1. Sr₃TiRuO₇ (space group #107): r²SCAN (remark: has imaginary modes; may be too low, without LO-TO splitting) largest phonon frequency in the Brillouin zone 813 cm^-1
2. alpha-CrF₄ (space group #136): r2SCAN+U+rVV10 largest phonon frequency in the Brillouin zone 844 cm^-1, maximum ωLO(Γ) 837 cm^-1, mean vibrational frequency 338 cm^-1, Debye temperature from the mean phonon frequency 648 K, largest gap in the phonon spectrum 0 cm^-1, ZPE 62.8 meV per atom
3. Ga3AlP4 (space group P-43m): r²SCAN largest phonon frequency in the Brillouin zone 465 cm^-1, maximum ωLO(Γ) 457 cm^-1, mean vibrational frequency 266 cm^-1, Debye temperature from the mean phonon frequency 509 K, largest gap in the phonon spectrum 42 cm^-1, ZPE 49.4 meV per atom
4. MnCo₅Ga₄ (space group #123): r²SCAN largest phonon frequency in the Brillouin zone 304 cm^-1, mean vibrational frequency 201 cm^-1, Debye temperature from the mean phonon frequency 386 K, largest gap in the phonon spectrum 0 cm^-1, ZPE 37.4 meV per atom, heat capacity per unit mass at constant volume and 298 K 0.365 J/g·K
5. Bi6WO12 (space group R-3): r2SCAN+rVV10 largest phonon frequency in the Brillouin zone 818 cm^-1, mean vibrational frequency 273 cm^-1, Debye temperature from the mean phonon frequency 523 K, largest gap in the phonon spectrum 125 cm^-1, ZPE 50.7 meV per atom, heat capacity per unit mass at constant volume and 298 K 0.244 J/g·K
6. Ba₃TeO₆ (space group #148): r²SCAN largest phonon frequency in the Brillouin zone 698 cm^-1
7. Ba₂MgSbAs (space group #36): r2SCAN+rVV10 largest phonon frequency in the Brillouin zone 269 cm^-1, maximum ωLO(Γ) 269 cm^-1, mean vibrational frequency 118 cm^-1, Debye temperature from the mean phonon frequency 226 K, largest gap in the phonon spectrum 31 cm^-1, ZPE 21.9 meV per atom
8. CaTe (space group Pm-3m): r2SCAN+rVV10 (remark: has imaginary modes; may be too low, without LO-TO splitting) largest phonon frequency in the Brillouin zone 225 cm^-1
9. YHf₃N₄ (space group #194): r²SCAN largest phonon frequency in the Brillouin zone 538 cm^-1, mean vibrational frequency 317 cm^-1, Debye temperature from the mean phonon frequency 609 K, largest gap in the phonon spectrum 178 cm^-1, ZPE 59.0 meV per atom, heat capacity per unit mass at constant volume and 298 K 0.235 J/g·K
10. Zn3Al2Te6 (space group R3): r2SCAN+rVV10 largest phonon frequency in the Brillouin zone 336 cm^-1, maximum ωLO(Γ) 324 cm^-1, mean vibrational frequency 147 cm^-1, Debye temperature from the mean phonon frequency 283 K, largest gap in the phonon spectrum 72 cm^-1, ZPE 27.4 meV per atom
11. double perovskite Mn₂FeSbO₆: r2SCAN+U largest phonon frequency in the Brillouin zone 717 cm^-1, maximum ωLO(Γ) 712 cm^-1, mean vibrational frequency 339 cm^-1, Debye temperature from the mean phonon frequency 651 K, largest gap in the phonon spectrum 0 cm^-1, ZPE 63.1 meV per atom
12. monoclinic NiP2 (space group C2/c): r²SCAN largest phonon frequency in the Brillouin zone 497 cm^-1, mean vibrational frequency 303 cm^-1, Debye temperature from the mean phonon frequency 582 K, largest gap in the phonon spectrum 26 cm^-1, ZPE 56.4 meV per atom, heat capacity per unit mass at constant volume and 298 K 0.511 J/g·K
13. LaTiSbO6 (space group P312): r²SCAN largest phonon frequency in the Brillouin zone 714 cm^-1, maximum ωLO(Γ) 714 cm^-1, mean vibrational frequency 363 cm^-1, Debye temperature from the mean phonon frequency 696 K, largest gap in the phonon spectrum 14 cm^-1, ZPE 67.4 meV per atom
14. Sc₂Fe₃Si (space group #194): r²SCAN (remark: may be too low, without LO-TO splitting) largest phonon frequency in the Brillouin zone 362 cm^-1
15. CrBr2 (space group C2/m): r2SCAN+U+rVV10 largest phonon frequency in the Brillouin zone 288 cm^-1, mean vibrational frequency 134 cm^-1, Debye temperature from the mean phonon frequency 256 K, largest gap in the phonon spectrum 67 cm^-1, ZPE 24.8 meV per atom, heat capacity per unit mass at constant volume and 298 K 0.338 J/g·K
16. Sr4Mn3O10 (space group Cmce): r2SCAN+U largest phonon frequency in the Brillouin zone 840 cm^-1, mean vibrational frequency 336 cm^-1, Debye temperature from the mean phonon frequency 645 K, largest gap in the phonon spectrum 0 cm^-1, ZPE 62.5 meV per atom, heat capacity per unit mass at constant volume and 298 K 0.492 J/g·K